According to r²SCAN ΔSCF on r²SCAN+rVV10 geometries, a surface O atom (bonded to H and Si, and to Hf of the adsorbate; level with the adsorbate-free surface's top heavy atom) beside the adsorbed product of the step Hf-O-H* + GaMe3 → Hf-O-GaMe2* + CH4 (earlier: HfCl4 binds at O-H and loses Cl as HCl, then H2O replaces the grafted group's Cl with OH, releasing HCl (three times)) on α-cristobalite SiO<sub>2</sub>(101) surface with 4.9 single silanol groups per nm² (adsorption density 0.61 nm⁻²) (remark: its lab check passed, but had no case like this; the product may have lower forms) has an O 1s binding energy (referenced to the vacuum level of the adsorbate-free surface, calibrated to one measured line) of 539.66 eV, an O 1s binding energy shift relative to the substrate peak of 1.69 eV, an O 1s core-level shift excluding final-state screening, relative to the same line of the substrate of 1.49 eV and a final-state term of ΔE<sub>B</sub>(O 1s) relative to the substrate peak of 0.20 eV.